DFT results

| Compound | Symmetry | Method | λ_dip (reflectance) [nm] | Reflectivity at the dip wavelength [%] |
|---|---|---|---|---|
| orthorhombic Ba2InSn3 | Fmmm, #69 | r2SCAN | 480 | 42 |
| hexagonal Y3Mg3AgZn2 | P-62m, #189 | r2SCAN | 490 | 54 |
| tetragonal Ba2Rh3InSn4 | P-4m2, #115 | r2SCAN | 700 | 55 |
| orthorhombic Cu6Zn5Ga | Cmmm, #65 | r2SCAN | 540 | 45 |
| hexagonal LaScZn4 | P6/mmm, #191 | r2SCAN | 570 | 49 |
| orthorhombic V6IrAl | Amm2, #38 | r2SCAN | 480 | 54 |
| tetragonal Ta2VAu2 | I4/mmm, #139 | r2SCAN | 610 | 50 |
| tetragonal ordered Hf0.5Ti1.5Cu | P4mm, #99 | r2SCAN | 700 | 57 |
| hexagonal Zr3Cu4Si2 | P-62m, #189 | r2SCAN | 560 | 51 |
| tetragonal LaZrIr | P4/nmm, #129 | r2SCAN | 520 | 42 |
| rhombohedral Pd2PtSn4 | R-3m, #166 | r2SCAN | 650 | 57 |
| ScCu2In | P63/mmc | r2SCAN | 430 | 48 |
| tetragonal Ba5Mg4In | P4/mmm, #123 | r2SCAN | 700 | 49 |
| orthorhombic PdAu3Zn4 | Pmma, #51 | r2SCAN | 490 | 47 |
| orthorhombic TlAg5Te4 | Immm, #71 | r2SCAN+rVV10 | 540 | 27 |
| La3Ga2Ge4 | C2/m | r2SCAN | 460 | 45 |
| tetragonal ordered Cs0.5Li0.5Te | I-42d, #122 | r2SCAN+rVV10 | 650 | 7 |
| tetragonal Cs2Yb2AsP | P4mm, #99 | r2SCAN+rVV10 | 670 | 15 |
| triclinic HSeF | P1, #1 | r2SCAN+rVV10 | 480 | 26 |
| MgSnSb | P21/m | r2SCAN+rVV10 | 650 | 47 |
| tetragonal V2Re | I4/mmm, #139 | r2SCAN | 400 | 54 |
| monoclinic Y3Ag2Al4 | C2/m, #12 | r2SCAN | 450 | 43 |
| LaCu2GeN | Cmcm | r2SCAN | 550 | 30 |
| Sc4Mg3Al | R-3m | r2SCAN | 560 | 55 |
| ScNiSi2 | Cmcm | r2SCAN | 650 | 46 |
| Pd2Bi | I4/mmm | r2SCAN | 540 | 51 |
| hexagonal Zr3Ir2Au3 | P-62m, #189 | r2SCAN | 540 | 46 |
| orthorhombic SrRh2Ge | Cmcm, #63 | r2SCAN | 470 | 43 |
| Sr3Au2Sb2 | C2/m | r2SCAN+rVV10 | 620 | 31 |
| Sc3Mg2Pd3 | Immm | r2SCAN | 410 | 27 |
| rhombohedral BaCu2Ga | R-3m, #166 | r2SCAN | 400 | 24 |
| RhTa3S6 | P6322 | r2SCAN | 580 | 27 |